[PBEsol] Ba2LaTaO6 (barium lanthanum tantalum oxide) (C2/m), As on the O site (4-fold site), 1 out of 24: total spin magnetic moment of the cell = 1 μB, maximum atom-resolved spin moment = 0.368 μB
[r2SCAN+D4] SbI3Cl8 (P-1), Se on the I site (next to 2 I), 16.7% Se doping: total spin magnetic moment of the cell = 1 μB, maximum atom-resolved spin moment = 0.206 μB